r²SCAN+rVV10//rev-vdW-DF2 gives the elementary step cyclo[CH(SiI$_3$)CHCHCHCH]* → (Cp)* + SiI$_3$* on Si/Ti-terminated (131) C54-TiSi$_2$ in the a < b < c axis convention (remark: not checked against measurements) a reaction energy with each species adsorbed separately of -2.52 eV. optB88-vdW//rev-vdW-DF2 gives the Langmuir–Hinshelwood step H$_2$O* + F* → HF* + OH* on the (211) surface of Ir precovered with 12.8 F per nm² (A = 1.09 nm²) (remark: not checked against measurements; the layer rearranges into a higher form than its reference, and a lower one may exist; an adsorbed state may be short-lived) a reaction energy with each species adsorbed separately of 0.62 eV. HSE06-D3(BJ)//r²SCAN+rVV10 predicts that the reaction PH2* → PH* + H* (decomposition of an adsorbed fragment; the group's H moves to a surface Al atom that is two bonds from its site, and its P atom bonds to a surface As atom that is three or more bonds from its site) at two bonded surface atoms (Al-PH2 and As-H) on otherwise clean AlAs(110) (1.36 nm² cell) (remark: not checked against measurements) has an energy change of the reaction of 0.71 eV and a reaction energy (to the product, at the best site found) of 0.47 eV. RPBE//rev-vdW-DF2 gives the decomposition of Si$_3$H$_8$* to SiH$_3$SiH$_2$* + SiH$_3$* on CH$_2$CHCH$_2$-covered Co/Si-terminated CoSi(100) at 3.4 CH$_2$CHCH$_2$/nm² (A = 1.17 nm²) (remark: not checked against measurements; the layer rearranges into a higher form than its reference, and a lower one may exist; it may split as it lands) a reaction energy with each species adsorbed separately of -0.11 eV. rev-vdW-DF2 gives the reaction AlH(iPr-amd)* → AlH* + iPr-amd* on Al-terminated NiAl(100) (iPr-amd: N,N'-diisopropylacetamidinate) (remark: this method puts whole depositions too far uphill) a reaction energy with each species adsorbed separately of -0.34 eV. rev-vdW-DF2 gives the conversion of surface-bound CH$_3$CH$_2$OH to surface-bound CH$_2$CH$_2$OH and one H adatom on Ru(0001) with acac preadsorbed at an areal density of 2.5 nm⁻² (1.59 nm² cell, acac: acetylacetonate) (remark: not checked against measurements) a reaction energy with each species adsorbed separately of 0.27 eV. optB88-vdW//rev-vdW-DF2 predicts that the reaction ZrF3* → ZrF2* + F* on Al-terminated D023-ZrAl3(110) (remark: this method puts whole depositions too far uphill) has a reaction energy with each species adsorbed separately of 0.00 eV. RPBE//rev-vdW-DF2 predicts that SiHF$_3$(ads) → SiHF$_2$(ads) + F(ads) on Ti$_5$Si$_3$(0001) with mixed Si/Ti termination (remark: not checked against measurements; the program warned about an electronic state) has a reaction energy with each species adsorbed separately of -0.98 eV. r²SCAN+rVV10 gives the reaction O-H* + Sn(iPr)(NMe2)3 → O-Sn(iPr)(NMe2)2* + HNMe2 (first ligand exchange) on hydroxylated rutile SnO2(110), with 4.7 terminal OH and 4.7 bridging OH per nm² (1.29 nm² cell) (remark: not checked against measurements; other bonds change too; sensitive to the slab's thickness) an energy of the separated products relative to the separated reactants of -1.11 eV, an E(adsorbed products) − E(separated reactants), before desorption of -1.72 eV and a desorption energy of the gaseous product of 0.61 eV. RPBE//rev-vdW-DF2 gives the reaction Zr(CH$_3$)$_2$* → Zr(CH$_2$)(CH$_3$)* + H* on Si-terminated ZrSi$_2$(021) (axes c < a < b) (remark: this method puts whole depositions too far uphill) a reaction energy with each species adsorbed separately of -0.58 eV. HSE06-D3(BJ)//r²SCAN+rVV10 with a CCSD(T) cluster correction gives the reaction NH3 → NH2* + H* (dissociative adsorption) on clean α-quartz SiO$_2$(0001) terminated with Si–O–Si bridges (simulation cell of area 1.44 nm²) (remark: not checked against measurements; another bond may react more easily; may be largely strain) an E$_{rxn}$ of the product vs. separated reactants of 1.85 eV. optB88-vdW//rev-vdW-DF2 predicts that the reaction NH$_2$(a) + O(a) → NH(a) + OH(a) on Sc/Si-terminated (010) ScSi (axis setting c < a < b) (remark: not checked against measurements) has a reaction energy with each species adsorbed separately of 0.76 eV. rev-vdW-DF2 predicts that the elementary step CHCHCHCHC* → CHCCHCHC* + H* on the Al/Cu-terminated η2-CuAl(001) surface, with cell axes ordered b < c < a (remark: not checked against measurements) has a reaction energy with each species adsorbed separately of 0.35 eV. r²SCAN+rVV10 predicts that the reaction SiH2CH3* + H* → SiH2* + CH4(g) (elimination from an adsorbed fragment; the group's CH3 leaves with the other site's H) at two neighbouring rebonded atoms at a step's foot (Si-SiH2CH3 and Si-H) on stepped Si(001)-(2×1) with rebonded SB steps, H-terminated except at the reaction site (surface supercell of 4.73 nm²) (remark: not checked against measurements) has an overall reaction energy to separated products, best site found of 0.99 eV. optB88-vdW//rev-vdW-DF2 predicts that H$_2$O* decomposition to OH* + H* over Rh(211) in the presence of coadsorbed ethylcyclopentadienyl (EtCp) at 1.7 nm⁻² (A = 1.78 nm²) (remark: not checked against measurements) has a reaction energy with each species adsorbed separately of -0.44 eV. rev-vdW-DF2 on r²SCAN+rVV10 geometries gives the reaction Se-Se + HF → Se-F + H-Se of one molecule with one Se-Se bond in a-As$_2$Se$_3$ (site-averaged over 3 representative bonds) (remark: the same calculation in r2SCAN+rVV10 missed its lab check on reaction energies; a learned potential made the glass; many such bonds gave no path; at some sites the attacked bond doesn't fully break) a net reaction energy E$_{rxn}$ (reference: molecule in vacuum and empty glass matrix, negative values favorable) of 1.14 eV. r²SCAN+rVV10 gives the etch step SF4(g) → F (on 2 Sr) + F (on 3 Sr and 1 Ti) + SF2 (on 2 O and 2 Sr), with the surface's Ti-O, Sr-O and Sr-O parted (SF4 breaking its S-F bond) on pristine tetragonal SrTiO$_3$(001) with SrO termination (cell area 1.21 nm²) (remark: not checked against measurements) a reaction energy with the separated reactants as the zero of energy of -4.87 eV. RPBE//rev-vdW-DF2 gives CoCl$_2$* + SiI$_3$* → CoCl* + SiClI$_3$* on CoSi$_2$(110) (Co/Si termination) (remark: this method puts whole depositions too far uphill) a reaction energy with each species adsorbed separately of 0.20 eV. rev-vdW-DF2 on r²SCAN+rVV10 geometries predicts that the reaction Si-O + HCl → Si-Cl + H-O of one molecule with one Si-O bond in a-HfSiO$_4$ (for one 1.6 Å Si–O bond selected for low product energy, attacked Si coordinated by 4 O, leaving O by 2 Si, Si–O–Si angle 130°) (remark: the same calculation in r2SCAN+rVV10 missed its lab check on reaction energies; a learned potential made the glass; the search is unsure in glasses with a metal; the molecule splits at another bond first; the attacked bond doesn't fully break) has a net reaction energy E$_{rxn}$ (reference: molecule in vacuum and empty glass matrix, negative values favorable) of -0.48 eV. rev-vdW-DF2 predicts that the reaction SiH2I2* → SiH2I* + I* on Ru/Si-terminated CsCl-type RuSi(110) precovered with 2.1 tmm per nm² (0.97 nm² cell, tmm: trimethylenemethane) (remark: not checked against measurements; the surface itself rearranges; the layer rearranges into a higher form than its reference, and a lower one may exist; it may split as it lands) has a reaction energy with each species adsorbed separately of -1.44 eV. rev-vdW-DF2//r²SCAN+rVV10 gives the ligand transfer F* + NbCl5 → Cl* + NbFCl4, which hands Cl to a top Zn atom (originally bonded to 5 F) on ZnF$_2$ surface with (110) orientation (cell area 1.65 nm²) (remark: not checked against measurements; the product has a lower form) a ΔE from the most strongly bound state found to the isolated products of 1.61 eV. HSE06-D3(BJ)//r²SCAN+rVV10 gives the etch step (*Ge)(*GeH)GeBr2 + Br(g) → (*GeH)GeBr3 + *Ge• (Br• breaking the Ge-Ge back bond; once the site has reacted with 1 HBr) on Ge(110) with one H on each top Ge atom (cell area 1.36 nm²) (remark: not checked against measurements; without the halogen atom's spin-orbit coupling) a reaction energy with the separated reactants as the zero of energy of -2.28 eV. rev-vdW-DF2 gives the reaction cyclo[C(CH)CHCHCHCH]* → CHCHCHCHCCH* on Hf/N-terminated HfN(100) (remark: not checked against measurements) a reaction energy with each species adsorbed separately of 0.79 eV. HSE06-D3(BJ)//r²SCAN+rVV10 gives the reaction O-AlBr2* + H2O → O-AlBr(OH)* + HBr (co-reactant's ligand exchange; following O-H* + AlBr3 → O-AlBr2* + HBr; the grafted Al is bonded to one O and two OH of the surface) on hydroxylated α-Al$_2$O$_3$(0001) surface (15.3 bridging OH nm⁻²) (surface supercell of 1.37 nm²) (remark: not checked against measurements; other bonds change too) an energy of the separated products relative to the separated reactants of 0.37 eV, an E(adsorbed products) − E(separated reactants), before desorption of -0.40 eV and a desorption energy of the gaseous product of 0.77 eV.